Within r²SCAN, Ba2SrMgS4 (P2/m) is found to have a hole effective mass m$_{h}$* harmonically averaged over directions of 0.583 m_0, a G$_{H}$ of 26.65 GPa, an E$_{VRH}$ of 68.17 GPa, a Poisson's ratio ν$_{H}$ in the Hill approximation of 0.279 and an isotropic aggregate V$_{P}$ of 4.741 km/s.
Within rVV10, C$_{4}$F$_{6}$ (R$\bar{3}$m, No. 166) (at 4.5 GPa) (remark: doubtful) is found to have a hole effective mass m$_{h}$* harmonically averaged over directions of 4.883 m_0.
Within MGGAC, CdKRbTe (F$\bar{4}$3m, No. 216) is found to have a hole effective mass m$_{h}$* harmonically averaged over directions of 0.420 m_0.
Within HLE17, ZnHgMg$_{2}$S$_{4}$ (R3m, No. 160) is found to have a hole effective mass m$_{h}$* harmonically averaged over directions of 0.627 m_0.
Sr2AsBr (R-3m) was studied in r²SCAN, where its hole effective mass m$_{h}$* harmonically averaged over directions equals 0.703 m_0, its G$_{H}$ equals 19.15 GPa, its E$_{VRH}$ equals 47.46 GPa, its elastic stiffness c11 equals 63.64 GPa and its elastic stiffness c12 equals 18.27 GPa.
Within r²SCAN, MgCd3Zn2S6 (P3m1) (-3% biaxial strain in the (11-20) plane, other dimensions held) is found to have a hole effective mass m$_{h}$* harmonically averaged over directions of 0.603 m_0 and a direction-averaged in-plane stress σ$_{ip}$ (positive for tension) of -5.044 GPa.
Al$_{4}$CoCdO$_{8}$ (F$\bar{4}$3m, No. 216) was studied in r²SCAN, where its hole effective mass m$_{h}$* harmonically averaged over directions equals 4.436 m_0 and its largest on-site spin moment equals 2.558 μB.
Within r2SCAN+D3(BJ), C5H4N2O3S2 (P-1) (-3.6% biaxial strain in the (001) plane, other dimensions held) (remark: doubtful) is found to have a hole effective mass m$_{h}$* harmonically averaged over directions of 1.670 m_0.
TiZrPtSe$_{6}$ (Cm, No. 8) was studied in rev-vdW-DF2 (remark: doubtful: the gap is so narrow that the bands may be inverted), where its hole effective mass m$_{h}$* harmonically averaged over directions equals 0.484 m_0.
Within r²SCAN, SnPbMg$_{2}$S$_{4}$ (P2/m, No. 10) is found to have a hole effective mass m$_{h}$* harmonically averaged over directions of 0.339 m_0.
Within PBEsol, Sn2ZrGe3Se12 (P1) (remark: doubtful) is found to have a hole effective mass m$_{h}$* harmonically averaged over directions of 1.898 m_0.
Zr$_{2}$PbBaO$_{6}$ (Amm2, No. 38) was studied in PBEsol, where its hole effective mass m$_{h}$* harmonically averaged over directions equals 0.819 m_0, its G$_{H}$ equals 71.74 GPa, its E$_{VRH}$ equals 184.1 GPa, its Poisson's ratio ν$_{H}$ in the Hill approximation equals 0.283 and its isotropic aggregate V$_{P}$ equals 5.772 km/s.